Within PBEsol+D3, H8NC3Cl (P21/c, No. 14) (-1.2% axial strain in the [010] direction) is found to have an orientationally averaged effective hole mass (harmonic average) of 3.781 m₀.